Simulation summary

Q: What does PBEsol on HSE06 geometries give for a W-for-Hf substitution neighboring a N-for-O substitution in hafnium zirconate in Pc (polar orthorhombic phase, Hf and Zr in alternate (001) planes, charge -1, spin 1, on the O site with 2 Hf and 2 Zr at a mean 2.19 Å, about C1 symmetry, nucleus: Zr with 6 O at 2.11 to 2.33 Å and 1 N at 2.18 Å, 3.35 Å from the atom with the most spin) (remark: hardly checked against measurements for such a metal; the isotropic part is numerically unsure by about 3 MHz; the isotropic part lacks core polarization)?
A: The ⁹¹Zr isotropic hyperfine coupling constant is -8.16 MHz.

Task: estimate the r2SCAN on HSE06 geometries result for a N-for-O substitution neighboring a N-for-O substitution in monoclinic zirconium(IV) oxide (charge +2, spin 1, on the O site with 3 Zr at a mean 2.09 Å and the O site with 3 Zr at a mean 2.09 Å, about C1 symmetry, nucleus: Zr with 6 O at 2.07 to 2.26 Å and 1 N at 2.28 Å, 2.28 Å from the atom with the most spin) (remark: the ground state is unsure; the isotropic part is numerically unsure by about 3 MHz; the isotropic part lacks core polarization; in a test radical the isotropic part was over 25% off the all-electron value).
Answer: ⁹¹Zr isotropic hyperfine coupling constant -18.6 MHz